1. ZrSn₃S₅Se₃ in P3m1, tellurium at the sulfur position (Te_S) (site 3 of 5), 1 out of 15: rVV10 substitution energy 1.3 eV
2. Nb₂BGe in P6₃/mmc, silicon at the germanium position (Si_Ge), 1 out of 8: r2SCAN (remark: doubtful) substitution energy 0.0 eV
3. BSi2P in I-42d, Zn substituting for B, 1 in 10: HSE06 (remark: doubtful: it includes the strain energy of another functional's geometry) substitution energy 3.1 eV
4. BaHfAs2O8 in P-3, Ge substituting for As, 1 in 6: r2SCAN substitution energy 1.3 eV
5. Gd₃InO₆ in Cmc2₁, mercury at the indium position (Hg_In), 1 out of 4: PET-OMat-S (machine-learned potential) substitution energy 2.9 eV
6. AgCuInGaSe4 in I-4, Zn substituting for Cu, 1 in 4: HSE06 substitution energy 0.5 eV
7. Mg₂NiBr₆ in C2/m, sulfur at the bromine position (S_Br) (next to 2 Mg and 1 Ni), 1 out of 18: PET-OMat-S (machine-learned potential) (remark: doubtful: it includes the strain energy of another functional's geometry) substitution energy 1.8 eV
8. AuAl in P3̄1m, thallium at the aluminum position (Tl_Al), 1 out of 18: rev-vdW-DF2 (remark: doubtful: it includes the strain energy of another functional's geometry) substitution energy 1.7 eV
9. kesterite-type Cu₂ZnGeTe₄, cobalt at the zinc position (Co_Zn), 1 out of 4: PBEsol (remark: doubtful) substitution energy 1.1 eV
10. Mg₃ZnAl₃ in P6₃/m, tin at the aluminum position (Sn_Al), 1 out of 12: r2SCAN (remark: doubtful) substitution energy 0.4 eV
11. RbAgZnSe2 in C2/m, Cd substituting for Ag, 1 in 6: r²SCAN+rVV10 substitution energy 0.9 eV
12. Ti₂C in I4₁/amd, zinc at the titanium position (Zn_Ti), 1 out of 16: PBEsol substitution energy 2.5 eV
13. RbGeF2Cl in P21/m, Te substituting for Cl, 1 in 6: HSE06 (remark: doubtful: it includes the strain energy of another functional's geometry) substitution energy 3.0 eV
14. Ni3Ti-type TiPt₃, sodium at the titanium position (Na_Ti) (site 2 of 2), 1 out of 8: r2SCAN substitution energy 2.4 eV
15. Mn5Si3 in P63/mcm, Ga substituting for Si, 1 in 12: HSE06 (remark: doubtful: it includes the strain energy of another functional's geometry) substitution energy -25.3 eV
16. Pb₈SSe₃Te₄ in R3̄m, chlorine at the selenium position (Cl_Se), 1 out of 6: BLYP (remark: doubtful: it includes the strain energy of another functional's geometry) substitution energy -0.2 eV
17. delta-FeAl₃Si₂ in Pbcn, germanium at the aluminum position (Ge_Al) (10-fold site), 1 out of 12: r²SCAN+rVV10 (remark: doubtful: it includes the strain energy of another functional's geometry) substitution energy 0.8 eV
18. TaNi₆Zn in P4/mmm, tungsten at the tantalum position (W_Ta), 1 out of 4: HSE06 substitution energy 1.3 eV
19. Zr₂Ta₂MoC₅ in Imm2, boron at the carbon position (B_C) (site 2 of 5), 1 out of 15: PBEsol (remark: doubtful: it relaxed to a cell whose proportions differ from the given one's by over 8%) substitution energy 0.1 eV
20. ZrTi2N3 in P-3m1, O substituting for N (site 4 of 4), 1 in 24: LDA (remark: doubtful: it includes the strain energy of another functional's geometry) substitution energy -1.4 eV
21. Sr2ScIr4Ge3 in P-4m2, Sb substituting for Ge (4-fold site), 1 in 12: SOGGA substitution energy -0.3 eV
22. B2 NiAl, manganese at the nickel position (Mn_Ni), 1 out of 16: PBEsol substitution energy 1.0 eV
23. In7As2Sb5 in P1, Sn substituting for In (site 1 of 7), 1 in 14: PBEsol (remark: doubtful: it includes the strain energy of another functional's geometry) substitution energy 0.4 eV
24. RaHfO₃ in Pm3̄m, strontium at the radium position (Sr_Ra), 1 out of 8: r2SCAN substitution energy -0.2 eV